Relaxed structures from a DFT study of Au on Zn's site in ZnO (P63mc)

They can include metastable forms and reference structures, such as a clean host or a free molecule. Learned potentials proposed many of the starting structures, and made any amorphous part.

A periodic cell (AuO150Zn149, charge +1), relaxed in HSE06:
300
Lattice="16.2469 0 0 -8.1234 14.0702 0 0 0 15.663" pbc="T T T"
Zn -0.04 1.93 0.022
Zn 3.288 1.93 0.022
Zn 6.541 1.934 0.002
Zn 12.955 1.934 0.002
Zn -3.239 7.501 -0.001
Zn 6.487 7.501 -0.001
Zn -4.822 10.266 0.044
Zn 8.071 10.266 0.044
Zn 0.043 13.158 0.005
Zn 3.206 13.158 0.005
Zn -3.058 13.255 0.092
Zn 6.307 13.255 0.092
O -6.499 12.971 1.753
O -0.015 1.854 2.011
O 3.263 1.854 2.011
O 6.515 1.892 1.986
O 9.748 1.891 1.981
O 12.98 1.892 1.986
O -1.625 4.685 1.985
O 1.624 4.677 1.97
O 4.873 4.685 1.985
O 8.126 4.705 1.979
O 11.369 4.705 1.979
O -3.242 7.499 1.983
O 0.002 7.499 1.976
O 3.246 7.499 1.976
O 6.49 7.499 1.982
O 9.748 7.512 1.978
O -4.857 10.29 2.008
O -1.615 10.32 1.984
O 1.624 10.321 1.979
O 4.864 10.32 1.984
O 8.105 10.29 2.008
O 0.01 13.143 1.988
O 3.238 13.143 1.988
O -3.21 13.15 2.049
O 6.459 13.15 2.049
Zn 1.624 0.878 2.478
Zn 8.133 0.949 2.615
Zn 11.362 0.949 2.614
Zn 4.903 0.966 2.64
Zn 14.592 0.966 2.64
Zn 0.003 3.747 2.602
Zn 3.245 3.747 2.602
Zn 6.506 3.769 2.611
Zn 9.748 3.765 2.607
Zn 12.989 3.769 2.611
Zn -1.616 6.559 2.609
Zn 1.624 6.553 2.596
Zn 4.865 6.559 2.609
Zn 8.123 6.575 2.609
Zn 11.373 6.575 2.609
Zn -3.218 9.362 2.624
Zn 0.009 9.37 2.604
Zn 3.24 9.37 2.604
Zn 6.466 9.362 2.624
Zn 9.748 9.374 2.622
Zn -4.832 12.171 2.579
Zn -1.586 12.182 2.636
Zn 1.624 12.19 2.616
Zn 4.834 12.182 2.636
Zn 8.08 12.171 2.579
O 1.624 0.881 4.504
O 4.885 0.939 4.615
O 8.126 0.94 4.598
O 11.369 0.94 4.598
O 14.61 0.939 4.615
O 0.004 3.742 4.587
O 3.244 3.742 4.587
O 6.501 3.756 4.595
O 9.748 3.758 4.592
O 12.994 3.756 4.595
O -1.622 6.559 4.593
O 1.624 6.557 4.583
O 4.87 6.559 4.593
O 8.123 6.571 4.593
O 11.372 6.571 4.593
O -3.239 9.375 4.603
O 0.004 9.372 4.59
O 3.245 9.372 4.59
O 6.488 9.375 4.603
O 9.748 9.379 4.602
O -4.882 12.194 4.57
O -1.613 12.184 4.613
O 1.624 12.19 4.598
O 4.861 12.184 4.613
O 8.13 12.194 4.57
Zn 0.017 1.859 5.166
Zn 3.231 1.859 5.166
Zn 6.51 1.885 5.226
Zn 9.748 1.885 5.219
Zn 12.986 1.885 5.226
Zn -1.62 4.682 5.212
Zn 1.624 4.686 5.211
Zn 4.869 4.682 5.212
Zn 8.124 4.695 5.217
Zn 11.371 4.695 5.217
Zn -3.244 7.493 5.22
Zn 0.005 7.496 5.213
Zn 3.244 7.496 5.213
Zn 6.492 7.493 5.22
Zn 9.748 7.499 5.222
Zn -4.867 10.308 5.2
Zn -1.612 10.307 5.228
Zn 1.624 10.313 5.217
Zn 4.86 10.307 5.228
Zn 8.116 10.308 5.2
Zn -6.499 13.118 5.23
Zn -3.241 13.128 5.197
Zn 0.008 13.138 5.225
Zn 3.24 13.138 5.225
Zn 6.489 13.128 5.197
O -0.001 1.87 7.164
O 3.249 1.87 7.164
O 6.503 1.879 7.208
O 9.748 1.881 7.203
O 12.993 1.879 7.208
O -1.624 4.683 7.198
O 1.624 4.68 7.197
O 4.872 4.683 7.198
O 8.124 4.693 7.202
O 11.371 4.693 7.202
O -3.247 7.496 7.205
O 0.003 7.498 7.199
O 3.245 7.498 7.199
O 6.495 7.496 7.205
O 9.748 7.503 7.207
O -4.869 10.302 7.194
O -1.621 10.312 7.211
O 1.624 10.314 7.203
O 4.869 10.312 7.211
O 8.118 10.302 7.194
O -3.239 13.13 7.191
O 0.005 13.136 7.208
O 3.243 13.136 7.208
O 6.487 13.13 7.191
O -6.499 13.118 7.256
Zn 4.876 0.943 7.804
Zn 8.128 0.942 7.829
Zn 11.367 0.942 7.829
Zn 14.619 0.943 7.804
Zn 1.624 0.981 7.771
Zn -0.002 3.746 7.813
Zn 3.251 3.746 7.813
Zn 6.501 3.756 7.825
Zn 9.748 3.756 7.826
Zn 12.994 3.756 7.825
Zn -1.619 6.558 7.821
Zn 1.624 6.556 7.823
Zn 4.867 6.558 7.821
Zn 8.122 6.564 7.828
Zn 11.373 6.564 7.828
Zn -3.238 9.364 7.825
Zn 0.006 9.37 7.828
Zn 3.243 9.37 7.828
Zn 6.486 9.364 7.825
Zn 9.748 9.372 7.822
Zn -4.824 12.162 7.78
Zn -1.609 12.19 7.82
Zn 1.624 12.188 7.827
Zn 4.857 12.19 7.82
Zn 8.072 12.162 7.78
O 1.624 0.938 9.796
O 4.871 0.937 9.796
O 8.124 0.941 9.813
O 11.372 0.941 9.813
O 14.624 0.937 9.796
O 0.002 3.733 9.801
O 3.246 3.733 9.801
O 6.499 3.755 9.81
O 9.748 3.758 9.811
O 12.996 3.755 9.81
O -1.619 6.558 9.806
O 1.624 6.551 9.809
O 4.867 6.558 9.806
O 8.124 6.573 9.813
O 11.371 6.573 9.813
O -3.243 9.377 9.814
O 0.002 9.372 9.813
O 3.246 9.372 9.813
O 6.492 9.377 9.814
O 9.748 9.391 9.814
O -4.854 12.182 9.817
O -1.618 12.19 9.808
O 1.624 12.188 9.811
O 4.867 12.19 9.808
O 8.103 12.182 9.817
Zn -6.499 13.119 9.975
Zn -0.012 1.874 10.444
Zn 3.26 1.874 10.444
Zn 6.501 1.881 10.429
Zn 9.748 1.884 10.435
Zn 12.994 1.881 10.429
Zn -1.619 4.683 10.427
Zn 1.624 4.678 10.431
Zn 4.868 4.683 10.427
Zn 8.123 4.694 10.433
Zn 11.372 4.694 10.433
Zn -3.24 7.492 10.429
Zn 0.004 7.495 10.434
Zn 3.244 7.495 10.434
Zn 6.488 7.492 10.429
Zn 9.748 7.503 10.438
Zn -4.864 10.289 10.442
Zn -1.614 10.315 10.435
Zn 1.624 10.313 10.435
Zn 4.863 10.315 10.435
Zn 8.112 10.289 10.442
Zn -3.216 13.147 10.426
Zn 0.008 13.136 10.429
Zn 3.24 13.136 10.429
Zn 6.465 13.147 10.426
O 0.013 1.827 12.42
O 3.235 1.827 12.42
O 6.5 1.884 12.416
O 9.748 1.892 12.42
O 12.995 1.884 12.416
O -1.617 4.673 12.411
O 1.624 4.664 12.416
O 4.865 4.673 12.411
O 8.125 4.703 12.418
O 11.371 4.703 12.418
O -3.24 7.49 12.414
O 0.004 7.496 12.418
O 3.244 7.496 12.418
O 6.488 7.49 12.414
O 9.748 7.526 12.426
O -4.855 10.304 12.432
O -1.617 10.324 12.423
O 1.624 10.319 12.42
O 4.866 10.324 12.423
O 8.103 10.304 12.432
O -3.216 13.146 12.412
O 0.012 13.148 12.414
O 3.236 13.148 12.414
O 6.464 13.146 12.412
Zn 8.128 0.952 13.044
Zn 11.367 0.952 13.044
Zn 6.502 3.763 13.04
Zn 9.748 3.766 13.043
Zn 12.993 3.763 13.04
Zn -1.614 6.547 13.04
Zn 1.624 6.545 13.043
Zn 4.862 6.547 13.04
Zn 8.123 6.574 13.043
Zn 11.372 6.574 13.043
Zn -3.214 9.347 13.045
Zn 6.462 9.347 13.045
Zn 0.008 9.369 13.045
Zn 3.24 9.369 13.045
Zn 1.624 12.194 13.04
Zn 4.89 0.953 13.064
Zn 14.606 0.953 13.064
Zn 0 3.731 13.051
Zn 3.249 3.731 13.051
Zn 9.748 9.391 13.062
Zn -4.691 12.116 13.094
Zn 7.939 12.116 13.094
Zn -1.58 12.196 13.054
Zn 4.829 12.196 13.054
Zn 1.624 0.995 13.191
O -6.499 12.947 13.351
O 4.917 0.996 15.044
O 8.135 0.956 15.031
O 11.361 0.956 15.031
O 14.578 0.996 15.044
O -0.032 3.802 15.026
O 3.28 3.802 15.026
O 6.518 3.791 15.025
O 9.748 3.778 15.029
O 12.977 3.791 15.025
O -1.626 6.581 15.023
O 1.624 6.566 15.026
O 4.874 6.582 15.023
O 8.128 6.601 15.029
O 11.367 6.601 15.029
O -3.222 9.376 15.028
O 0.005 9.379 15.029
O 3.244 9.379 15.029
O 6.47 9.377 15.028
O -1.563 12.206 15.035
O 1.624 12.191 15.024
O 4.812 12.206 15.035
O 1.624 1.207 15.091
O 9.748 9.436 15.051
O -4.572 12.2 15.141
O 7.821 12.2 15.141
Au -6.499 12.757 15.366
Zn 1.624 4.682 15.641
Zn 9.748 1.908 15.659
Zn -1.642 4.716 15.661
Zn 4.891 4.716 15.661
Zn 8.135 4.725 15.658
Zn 11.36 4.725 15.658
Zn 0.005 7.502 15.652
Zn 3.243 7.502 15.652
Zn 9.748 7.53 15.658
Zn -1.603 10.33 15.661
Zn 1.624 10.318 15.655
Zn 4.852 10.33 15.661

A periodic cell (AuO150Zn149, net moment 1 μB), relaxed in HSE06:
300
Lattice="16.2469 0 0 -8.1234 14.0702 0 0 0 15.663" pbc="T T T"
Zn 9.731 1.872 -0.001
Zn 12.956 1.877 0
Zn -0.146 1.969 0.049
Zn 3.281 1.952 0.017
Zn -1.659 4.713 0.006
Zn 4.884 4.715 0.002
Zn 8.111 4.677 -0.001
Zn 11.354 4.68 0
Zn -3.247 7.463 0.006
Zn 9.728 7.468 0
Zn -4.867 10.145 0.049
Zn -3.168 13.122 0.017
Zn 0.027 13.129 0.002
O -0.024 1.897 2.016
O 3.257 1.899 1.992
O 6.492 1.872 1.984
O 9.739 1.874 1.985
O 12.985 1.879 1.987
O -1.636 4.695 1.992
O 1.621 4.696 1.986
O 4.877 4.699 1.988
O 8.116 4.684 1.985
O 11.363 4.685 1.986
O -3.252 7.492 1.992
O -0.001 7.504 1.984
O 3.252 7.508 1.982
O 6.503 7.507 1.985
O 9.744 7.492 1.987
O -4.868 10.287 2.016
O -1.622 10.312 1.986
O 1.629 10.319 1.982
O 4.882 10.323 1.976
O 8.138 10.319 1.977
O -3.226 13.127 1.992
O 0.009 13.13 1.988
O 3.253 13.134 1.985
O 6.506 13.145 1.977
O -6.44 13.166 1.993
Zn 8.148 12.209 2.536
Zn 4.868 0.935 2.614
Zn 8.117 0.935 2.612
Zn 11.363 0.937 2.61
Zn 14.604 0.936 2.62
Zn 1.62 0.977 2.606
Zn 6.493 3.748 2.612
Zn 9.74 3.748 2.611
Zn -0.006 3.777 2.627
Zn 3.25 3.776 2.62
Zn 12.988 3.752 2.614
Zn -1.622 6.568 2.618
Zn 1.628 6.575 2.607
Zn 4.877 6.576 2.61
Zn 8.117 6.559 2.61
Zn 11.368 6.559 2.614
Zn -3.231 9.363 2.627
Zn 0.009 9.379 2.607
Zn 3.259 9.386 2.6
Zn 6.508 9.389 2.596
Zn 9.737 9.366 2.62
Zn -4.842 12.171 2.606
Zn -1.604 12.183 2.62
Zn 1.635 12.192 2.61
Zn 4.886 12.198 2.596
O 8.141 12.205 4.545
O 1.626 0.948 4.592
O 4.87 0.936 4.598
O 8.119 0.936 4.597
O 11.368 0.939 4.595
O 14.619 0.942 4.603
O 6.495 3.749 4.597
O 9.744 3.75 4.596
O 0 3.761 4.608
O 3.25 3.758 4.602
O 12.994 3.753 4.599
O -1.623 6.568 4.601
O 1.627 6.571 4.593
O 4.876 6.57 4.596
O 8.122 6.562 4.595
O 11.372 6.563 4.599
O -3.242 9.376 4.608
O 0.005 9.381 4.593
O 3.254 9.383 4.588
O 6.505 9.385 4.585
O 9.75 9.376 4.603
O -4.865 12.19 4.592
O -1.619 12.192 4.602
O 1.629 12.194 4.596
O 4.882 12.197 4.585
Zn -0.002 1.88 5.219
Zn 3.25 1.881 5.224
Zn 6.496 1.874 5.222
Zn 9.744 1.874 5.221
Zn 12.992 1.876 5.22
Zn -1.631 4.692 5.225
Zn 1.626 4.699 5.226
Zn 4.876 4.696 5.223
Zn 8.119 4.688 5.221
Zn 11.367 4.687 5.222
Zn -3.251 7.498 5.225
Zn 0.003 7.506 5.221
Zn 3.252 7.51 5.217
Zn 6.502 7.512 5.214
Zn 9.745 7.499 5.22
Zn -4.871 10.315 5.219
Zn -1.617 10.316 5.226
Zn 1.631 10.318 5.217
Zn 4.879 10.321 5.207
Zn 8.126 10.336 5.198
Zn -6.492 13.136 5.203
Zn -3.245 13.13 5.224
Zn 0.006 13.131 5.223
Zn 3.257 13.131 5.214
Zn 6.515 13.126 5.198
O 0.002 1.878 7.206
O 3.249 1.878 7.21
O 6.495 1.874 7.207
O 9.744 1.874 7.206
O 12.993 1.877 7.204
O -1.629 4.691 7.208
O 1.626 4.694 7.209
O 4.874 4.693 7.208
O 8.12 4.688 7.206
O 11.368 4.688 7.206
O -3.251 7.501 7.208
O 0.001 7.505 7.206
O 3.25 7.507 7.202
O 6.5 7.507 7.199
O 9.746 7.5 7.204
O -4.872 10.319 7.206
O -1.621 10.317 7.209
O 1.628 10.318 7.202
O 4.876 10.32 7.193
O 8.125 10.327 7.188
O -6.493 13.136 7.193
O -3.249 13.131 7.21
O 0.002 13.131 7.208
O 3.252 13.132 7.199
O 6.507 13.13 7.188
Zn 1.624 0.937 7.831
Zn 4.872 0.937 7.832
Zn 8.121 0.937 7.83
Zn 11.37 0.936 7.827
Zn 14.619 0.935 7.814
Zn -0.001 3.756 7.825
Zn 3.249 3.755 7.831
Zn 6.496 3.751 7.83
Zn 9.744 3.75 7.83
Zn 12.993 3.751 7.83
Zn -1.623 6.567 7.83
Zn 1.627 6.571 7.831
Zn 4.876 6.571 7.826
Zn 8.12 6.565 7.827
Zn 11.37 6.563 7.83
Zn -3.247 9.378 7.825
Zn 0.005 9.38 7.831
Zn 3.255 9.384 7.826
Zn 6.503 9.386 7.816
Zn 9.744 9.379 7.814
Zn -4.876 12.194 7.831
Zn -1.622 12.193 7.831
Zn 1.63 12.194 7.826
Zn 4.88 12.195 7.816
Zn 8.13 12.198 7.824
O 1.621 0.938 9.822
O 4.869 0.935 9.82
O 8.118 0.936 9.816
O 11.367 0.936 9.812
O 14.614 0.94 9.798
O 6.494 3.749 9.816
O 9.743 3.749 9.815
O -0.003 3.759 9.81
O 3.247 3.755 9.818
O 12.992 3.752 9.814
O -1.623 6.567 9.814
O 1.627 6.569 9.816
O 4.874 6.569 9.811
O 8.119 6.563 9.812
O 11.37 6.562 9.814
O -3.245 9.375 9.809
O 0.003 9.38 9.816
O 3.254 9.383 9.811
O 6.5 9.383 9.801
O 9.746 9.373 9.798
O -4.876 12.191 9.822
O -1.624 12.191 9.818
O 1.627 12.193 9.811
O 4.877 12.194 9.801
O 8.133 12.2 9.811
Zn -0.015 1.882 10.42
Zn 3.248 1.881 10.438
Zn 6.496 1.874 10.441
Zn 9.744 1.873 10.438
Zn 12.992 1.875 10.435
Zn -1.631 4.691 10.436
Zn 1.62 4.694 10.439
Zn 4.873 4.695 10.436
Zn 8.119 4.688 10.438
Zn 11.367 4.687 10.44
Zn -3.252 7.499 10.436
Zn 0 7.505 10.439
Zn 3.251 7.508 10.438
Zn 6.499 7.511 10.434
Zn 9.744 7.501 10.435
Zn -4.876 10.302 10.42
Zn -1.624 10.313 10.439
Zn 1.629 10.318 10.438
Zn 4.88 10.322 10.435
Zn 8.126 10.318 10.426
Zn -6.496 13.134 10.45
Zn -3.246 13.129 10.438
Zn 0.004 13.129 10.436
Zn 3.255 13.13 10.434
Zn 6.499 13.135 10.426
O -0.031 1.894 12.405
O 3.244 1.884 12.429
O 6.488 1.87 12.428
O 9.737 1.872 12.423
O 12.983 1.879 12.42
O -1.639 4.692 12.419
O 1.617 4.693 12.426
O 4.873 4.696 12.422
O 8.114 4.683 12.423
O 11.362 4.684 12.425
O -3.255 7.491 12.42
O -0.001 7.504 12.424
O 3.25 7.508 12.423
O 6.5 7.508 12.418
O 9.743 7.491 12.42
O -4.874 10.283 12.405
O -1.626 10.31 12.426
O 1.628 10.317 12.423
O 4.882 10.323 12.419
O 8.134 10.312 12.402
O -3.245 13.124 12.429
O 0.005 13.129 12.422
O 3.253 13.131 12.418
O 6.498 13.145 12.402
O -6.476 13.146 12.454
Zn 4.864 0.932 13.046
Zn 8.116 0.933 13.047
Zn 11.364 0.934 13.044
Zn 14.606 0.938 13.047
Zn 1.592 0.985 13.013
Zn 6.49 3.749 13.047
Zn 9.739 3.747 13.047
Zn 3.247 3.767 13.047
Zn 12.989 3.751 13.049
Zn -1.626 6.566 13.045
Zn 1.626 6.571 13.05
Zn 4.877 6.574 13.046
Zn 8.115 6.56 13.044
Zn 11.367 6.559 13.049
Zn 0.005 9.379 13.05
Zn 3.259 9.386 13.048
Zn 9.74 9.366 13.047
Zn -4.85 12.143 13.013
Zn -1.613 12.185 13.047
Zn 1.633 12.193 13.046
Zn -0.014 3.765 13.052
Zn -3.245 9.362 13.052
Zn 6.509 9.388 13.05
Zn 4.886 12.2 13.05
Zn 8.115 12.189 13.059
O 4.862 0.931 15.038
O 8.11 0.932 15.035
O 11.347 0.937 15.031
O 14.575 0.951 15.032
O 1.515 1.238 15.024
O 6.487 3.744 15.035
O 9.734 3.744 15.034
O -0.034 3.813 15.034
O 3.257 3.8 15.031
O 12.981 3.754 15.037
O 8.109 6.545 15.031
O -1.619 6.57 15.03
O 1.629 6.577 15.035
O 4.876 6.577 15.031
O 11.366 6.551 15.037
O -3.214 9.32 15.034
O 9.736 9.333 15.032
O 0.011 9.378 15.035
O 3.258 9.385 15.032
O 6.497 9.364 15.031
O -4.67 11.949 15.024
O 8.027 12.139 14.984
O -1.579 12.178 15.031
O 1.634 12.191 15.031
O 4.859 12.201 15.031
Au -6.039 13.398 15.45
Zn 4.89 10.328 15.647
Zn 8.131 10.336 15.642
Zn 6.518 13.131 15.642
Zn 6.495 1.874 15.661
Zn 1.613 4.703 15.659
Zn 0.002 7.506 15.659
Zn 3.254 7.513 15.656
Zn 6.5 7.507 15.66
Zn -1.62 10.302 15.659
Zn 1.634 10.318 15.656
Zn 3.253 13.132 15.66

A periodic cell (AuO150Zn149, charge -1), relaxed in HSE06:
300
Lattice="16.2469 0 0 -8.1234 14.0702 0 0 0 15.663" pbc="T T T"
Zn -0.119 1.941 0.046
Zn 3.299 1.923 0.007
Zn 6.536 1.898 0.008
Zn 9.752 1.879 0.006
Zn 12.973 1.875 0.003
Zn -1.65 4.71 0.009
Zn 4.89 4.71 0.004
Zn 8.128 4.692 0.006
Zn 11.365 4.686 0.006
Zn -3.245 7.473 0.009
Zn 6.501 7.506 0.001
Zn 9.735 7.484 0.003
Zn -4.877 10.183 0.046
Zn 0.025 13.136 0.004
Zn 3.252 13.133 0.001
Zn -3.184 13.152 0.007
O -0.024 1.899 2.015
O 3.261 1.903 1.99
O 6.506 1.88 1.995
O 9.747 1.878 1.992
O 12.989 1.879 1.991
O -1.635 4.697 1.996
O 1.622 4.696 1.984
O 4.881 4.698 1.991
O 8.125 4.688 1.992
O 11.368 4.688 1.992
O -3.249 7.492 1.996
O -0.001 7.504 1.987
O 3.249 7.505 1.986
O 6.498 7.497 1.989
O 9.746 7.495 1.991
O -4.866 10.286 2.015
O -1.621 10.313 1.984
O 1.625 10.318 1.986
O 4.87 10.316 1.979
O 8.119 10.303 1.983
O -3.22 13.129 1.99
O 0.01 13.134 1.991
O 3.243 13.136 1.989
O 6.483 13.136 1.983
O -6.492 13.136 2.259
Zn 1.624 0.942 2.59
Zn 4.868 0.935 2.603
Zn 8.124 0.936 2.616
Zn 11.37 0.936 2.614
Zn 14.615 0.927 2.616
Zn -0.002 3.769 2.622
Zn 3.249 3.767 2.614
Zn 6.497 3.754 2.616
Zn 9.746 3.751 2.618
Zn 12.994 3.75 2.616
Zn -1.622 6.568 2.62
Zn 1.626 6.569 2.607
Zn 4.873 6.572 2.613
Zn 8.12 6.565 2.614
Zn 11.37 6.564 2.616
Zn -3.236 9.37 2.622
Zn 0.003 9.38 2.607
Zn 3.252 9.382 2.604
Zn 6.498 9.382 2.598
Zn 9.735 9.38 2.616
Zn -4.871 12.192 2.59
Zn -1.612 12.187 2.614
Zn 1.629 12.191 2.613
Zn 4.875 12.193 2.598
Zn 8.131 12.199 2.573
O 4.88 0.942 4.594
O 8.126 0.938 4.602
O 11.367 0.939 4.6
O 14.611 0.943 4.602
O 1.625 0.98 4.615
O -0.005 3.769 4.606
O 3.253 3.768 4.6
O 6.5 3.754 4.602
O 9.746 3.751 4.604
O 12.993 3.755 4.602
O -1.623 6.567 4.605
O 1.624 6.57 4.596
O 4.871 6.568 4.599
O 8.121 6.561 4.6
O 11.373 6.561 4.602
O -3.237 9.367 4.606
O 0.003 9.378 4.596
O 3.246 9.378 4.593
O 6.489 9.37 4.588
O 9.746 9.368 4.602
O -4.838 12.173 4.615
O -1.609 12.19 4.6
O 1.625 12.191 4.599
O 4.86 12.191 4.588
O 8.092 12.176 4.608
Zn -6.498 13.133 5.108
Zn -0.005 1.883 5.211
Zn 3.253 1.884 5.212
Zn 6.499 1.876 5.219
Zn 9.747 1.876 5.227
Zn 12.992 1.877 5.222
Zn -1.631 4.693 5.227
Zn 1.625 4.694 5.222
Zn 4.876 4.695 5.225
Zn 8.122 4.689 5.227
Zn 11.37 4.689 5.228
Zn -3.25 7.498 5.227
Zn 0.002 7.505 5.224
Zn 3.248 7.506 5.221
Zn 6.497 7.504 5.219
Zn 9.746 7.499 5.222
Zn -4.871 10.31 5.211
Zn -1.621 10.317 5.222
Zn 1.626 10.316 5.221
Zn 4.874 10.318 5.21
Zn 8.117 10.314 5.205
Zn -3.241 13.132 5.212
Zn 0.005 13.132 5.225
Zn 3.248 13.131 5.219
Zn 6.492 13.129 5.205
O -6.498 13.133 7.145
O -0.01 1.885 7.201
O 3.258 1.885 7.201
O 6.504 1.879 7.205
O 9.746 1.877 7.212
O 12.987 1.881 7.206
O -1.63 4.693 7.212
O 1.625 4.696 7.208
O 4.876 4.693 7.21
O 8.123 4.688 7.212
O 11.37 4.688 7.212
O -3.25 7.498 7.212
O 0 7.504 7.211
O 3.248 7.505 7.208
O 6.497 7.5 7.205
O 9.747 7.493 7.206
O -4.872 10.305 7.2
O -1.62 10.316 7.207
O 1.624 10.317 7.208
O 4.869 10.316 7.197
O 8.119 10.305 7.193
O -3.237 13.136 7.201
O 0.004 13.132 7.21
O 3.245 13.133 7.205
O 6.484 13.135 7.193
Zn 1.623 0.93 7.778
Zn 4.875 0.939 7.82
Zn 8.122 0.937 7.833
Zn 11.371 0.935 7.834
Zn 14.617 0.937 7.813
Zn -0.001 3.755 7.825
Zn 3.248 3.754 7.829
Zn 6.497 3.751 7.833
Zn 9.746 3.751 7.837
Zn 12.995 3.751 7.836
Zn -1.624 6.567 7.837
Zn 1.625 6.568 7.836
Zn 4.873 6.568 7.834
Zn 8.12 6.566 7.834
Zn 11.371 6.565 7.836
Zn -3.248 9.378 7.825
Zn 0.001 9.38 7.836
Zn 3.251 9.381 7.833
Zn 6.495 9.38 7.823
Zn 9.745 9.376 7.813
Zn -4.881 12.197 7.778
Zn -1.623 12.192 7.829
Zn 1.626 12.192 7.834
Zn 4.872 12.191 7.823
Zn 8.128 12.197 7.77
O 1.622 0.947 9.77
O 4.877 0.94 9.803
O 8.122 0.937 9.818
O 11.369 0.936 9.818
O 14.613 0.94 9.795
O -0.002 3.761 9.808
O 3.248 3.758 9.813
O 6.497 3.752 9.818
O 9.746 3.751 9.821
O 12.994 3.752 9.82
O -1.624 6.566 9.821
O 1.624 6.567 9.821
O 4.873 6.567 9.818
O 8.12 6.564 9.818
O 11.371 6.564 9.82
O -3.243 9.374 9.808
O 0.001 9.38 9.821
O 3.249 9.38 9.817
O 6.491 9.377 9.804
O 9.745 9.371 9.795
O -4.868 12.188 9.77
O -1.62 12.19 9.813
O 1.625 12.193 9.818
O 4.867 12.189 9.804
O 8.112 12.188 9.756
Zn -0.005 1.874 10.407
Zn 3.245 1.873 10.416
Zn 6.495 1.874 10.442
Zn 9.746 1.874 10.444
Zn 12.998 1.872 10.442
Zn -1.626 4.688 10.444
Zn 1.622 4.688 10.445
Zn 4.872 4.691 10.443
Zn 8.12 4.69 10.444
Zn 11.371 4.689 10.447
Zn -3.252 7.504 10.444
Zn 0 7.504 10.447
Zn 3.25 7.506 10.446
Zn 6.498 7.509 10.443
Zn 9.745 7.507 10.442
Zn -4.879 10.315 10.407
Zn -1.628 10.317 10.445
Zn 1.626 10.318 10.446
Zn 4.877 10.32 10.444
Zn 8.123 10.324 10.414
Zn -6.508 13.127 10.364
Zn -3.255 13.13 10.416
Zn -0.001 13.13 10.443
Zn 3.253 13.129 10.443
Zn 6.503 13.129 10.414
O -6.509 13.126 12.325
O -0.023 1.885 12.385
O 3.255 1.881 12.399
O 6.5 1.877 12.423
O 9.745 1.876 12.428
O 12.989 1.879 12.424
O -1.631 4.691 12.426
O 1.62 4.688 12.429
O 4.874 4.693 12.426
O 8.121 4.688 12.428
O 11.369 4.688 12.431
O -3.252 7.499 12.426
O 0 7.504 12.43
O 3.248 7.505 12.429
O 6.498 7.507 12.425
O 9.746 7.496 12.425
O -4.878 10.294 12.385
O -1.629 10.316 12.429
O 1.625 10.316 12.429
O 4.877 10.32 12.426
O 8.128 10.306 12.386
O -3.243 13.135 12.399
O 0.002 13.131 12.426
O 3.251 13.131 12.425
O 6.491 13.143 12.386
Zn 1.61 0.942 12.987
Zn 4.865 0.933 13.049
Zn 14.621 0.93 13.043
Zn 8.119 6.567 13.05
Zn 9.741 9.384 13.043
Zn -4.879 12.179 12.987
Zn 8.132 12.199 13.049
Zn 8.12 0.936 13.052
Zn 11.372 0.934 13.05
Zn -0.006 3.742 13.057
Zn 3.248 3.747 13.051
Zn 6.495 3.75 13.052
Zn 12.996 3.75 13.055
Zn 9.745 3.75 13.053
Zn -1.626 6.565 13.051
Zn 1.625 6.563 13.057
Zn 4.876 6.57 13.052
Zn 11.37 6.566 13.055
Zn -3.261 9.38 13.057
Zn -0.003 9.382 13.057
Zn 3.257 9.384 13.055
Zn 6.514 9.393 13.057
Zn -1.63 12.196 13.051
Zn 1.629 12.194 13.052
Zn 4.893 12.201 13.057
O 8.141 0.94 15.038
O 11.359 0.939 15.036
O 14.581 0.946 15.029
O 4.937 0.975 15.03
O 1.532 1.3 14.967
O -0.035 3.808 15.037
O 3.272 3.797 15.033
O 6.509 3.767 15.038
O 9.746 3.751 15.04
O 12.985 3.754 15.042
O -1.62 6.569 15.035
O 1.627 6.571 15.04
O 4.875 6.575 15.036
O 8.117 6.554 15.036
O 11.368 6.555 15.042
O -3.218 9.322 15.037
O 9.734 9.34 15.029
O 0.005 9.38 15.04
O 3.252 9.382 15.039
O 6.491 9.356 15.035
O -4.607 11.933 14.967
O 7.985 12.115 14.956
O -1.574 12.192 15.033
O 1.633 12.191 15.036
O 4.849 12.199 15.035
Au -5.893 13.482 15.257
Zn 4.891 10.328 15.647
Zn 8.131 10.349 15.649
Zn 6.529 13.124 15.649
Zn 1.62 4.684 15.654
Zn 0.002 7.506 15.661
Zn 3.252 7.508 15.659
Zn -1.632 10.317 15.654
Zn 1.63 10.318 15.659
